First-principles data

ordered Hf<sub>0.5</sub>Zr<sub>0.5</sub>O<sub>2</sub> (Cmmm, no. 65), Pd interstitial (Pd<sub>i</sub>) by HSE → d<sub>min</sub>(Pd–O), q = +4 1.95 Å, d<sub>min</sub>(Pd–O), q = +3 1.94 Å, d<sub>min</sub>(Pd–O), q = +2 1.96 Å, d<sub>min</sub>(Pd–O), q = +1 2.05 Å, d<sub>min</sub>(Pd–O), q = 0 2.20 Å, d<sub>min</sub>(Pd–O), q = -2 2.22 Å